Calculated properties

Q: What does HSE06 on r2SCAN geometries give for an O atom (bonded to 3 Ga; 2.73 Å from the defect) at an O vacancy with one H 2.0 Å away (charge -1; as H on metal; the missing O was bonded to 3 Ga; the metals nearest to the vacant site are Ga at 1.2 Å, Ga at 1.5 Å, Ga at 2.9 Å, Ga at 3.3 Å and Ga at 3.5 Å) in amorphous Ga-Zn oxide (Ga:Zn = 5:1) (remark: such values missed their lab check; a learned potential made the glass; metals trap two of the electrons; includes a lasting rearrangement of the glass)?
A: The electric quadrupole coupling constant C_Q of the O-17 nucleus is 6.14 MHz.